DFT results

[DFT (PBEsol)] NiSi2 (nickel disilicide), type A step (close-packed edge, {100}-type riser) between (111) terraces, fluorite structure, unreconstructed, Si-Ni-Si trilayer-terminated terraces, single-layer step, vicinal (113) surface, terrace width 5.5 Å, most stable edge termination in PBEsol at mid-range chemical potentials, lowest-coordinated atom 5-fold Si, stoichiometric: lowering of the step energy by relaxation (per period) = 185 meV, number of missing neighbours per period (within 2.80 Å, beyond the terraces') = 2.67, step period = 3.81 Å, step height = 3.11 Å